Computed values

hybrid DFT (HSE06) run on wolframite-type nickel(II) molybdate [P2/c, No. 13] finished: shortest Mo–X distance (X in the first shell) = 1.772 angstrom, maximum distance from Mo to its first-shell neighbors = 2.152 angstrom